{"compound": "C₉H₇NO₂", "space_group": "P2₁, monoclinic", "method": "r2SCAN+rVV10", "energy separation ΔE to the next valence band [eV]": 0.00}
{"compound": "lithium calcium tin nitride (Li₄Ca₃Sn₂N₆)", "space_group": "C2/m, monoclinic", "method": "DFT (r2SCAN)", "energy separation ΔE to the next valence band [eV]": 0.13}
{"compound": "yttrium scandium oxide (YSc₃O₆)", "space_group": "Ia3̄, cubic", "method": "DFT (r2SCAN)", "energy separation ΔE to the next valence band [eV]": 0.00}
{"compound": "GaGeS3", "space_group": "C2/m", "method": "r2SCAN+rVV10", "energy separation ΔE to the next valence band [eV]": 0.66}
{"compound": "yttrium scandium telluride (Y₂Sc₄Te₉)", "space_group": "P3̄c1, trigonal", "method": "r2SCAN+rVV10", "energy separation ΔE to the next valence band [eV]": 0.08}
{"compound": "Mg2TiO4", "space_group": "P4122", "method": "DFT (r2SCAN)", "energy separation ΔE to the next valence band [eV]": 0.00}
{"compound": "lithium palladium oxide (LiPdO₂)", "space_group": "P1̄, triclinic", "method": "DFT (r2SCAN)", "energy separation ΔE to the next valence band [eV]": 0.41}
{"compound": "holmium yttrium silver telluride (HoYAg₂Te₄)", "space_group": "Cmm2, orthorhombic", "method": "r2SCAN+rVV10", "energy separation ΔE to the next valence band [eV]": 0.15}